Task: estimate the r2SCAN+rVV10 result for Bi(0001) on PbF2(111) (fluorite structure) (remark: this method failed a lab check: a work of adhesion's change between two substrates).
Answer: work of separation 0.270 J/m², work of adhesion (at most twice the metal's surface energy) 0.274 J/m² and contact angle 96.8 degrees

Task: estimate the r2SCAN+rVV10 result for I4/mcm Ba3SiO5(112) on F-43m ZnS(110).
Answer: work of separation 0.499 J/m², shortest distance across 1.90 Å and interface dipole -1.69 eV

Q: What does r2SCAN+rVV10 give for Sb (0001) on a Ni3Si (111) substrate?
A: The work of separation is 1.65 J/m², the shortest distance across is 2.51 Å and the contact potential is -1.10 eV.

Task: estimate the r2SCAN+rVV10 result for Ta4N5 (001) on a Cu (100) substrate.
Answer: work of separation 2.08 J/m², shortest distance across 2.05 Å and contact potential -1.69 eV